Calculated properties

- isolated Sn atom adsorbed at the B-type ledge of Au(111) (triangular microfacet geometry): r2SCAN+rVV10 energy at the step's foot relative to the terrace -0.571 eV
- single Ta adatom at an A step (with a square microfacet) of Pd(111): r2SCAN+rVV10 (remark: the adatom is metastable, as it's lower once it enters or rearranges the surface; the program warned about an electronic state; the slab's magnetism may be an artefact) energy at the step's foot relative to the terrace -1.658 eV
- stepped Nb(110) surface with a single In adatom at a close-packed step: GGA-PBEsol energy at the step's foot relative to the terrace -0.896 eV
- a single Mg adatom at a close-packed step of Rh(100): RPBE energy at the step's foot relative to the terrace -0.386 eV
- stepped Ag(100) surface with a single Ru adatom at a close-packed step: GGA-PBEsol (remark: the adatom is metastable, as it's lower once it enters or rearranges the surface) energy at the step's foot relative to the terrace -0.488 eV
- isolated Cr atom adsorbed at the B-type ledge of Al(111) (triangular microfacet geometry): RPBE (remark: the adatom is metastable, as it's lower once it enters or rearranges the surface) energy at the step's foot relative to the terrace -0.834 eV
- a single Bi adatom at an A step (with a square microfacet) of Ni(111): r2SCAN+rVV10 energy at the step's foot relative to the terrace -0.837 eV
- stepped Ir(100) surface with a single Ta adatom at a close-packed step: GGA-PBEsol energy at the step's foot relative to the terrace -0.388 eV
- isolated Sn atom adsorbed at the B-type ledge of Hf(0001) (triangular microfacet geometry): r2SCAN+rVV10 (remark: the slab's magnetism may be an artefact) energy at the step's foot relative to the terrace -0.798 eV
- single Mn adatom at an A step (with a square microfacet) of Ru(0001): RPBE energy at the step's foot relative to the terrace -0.837 eV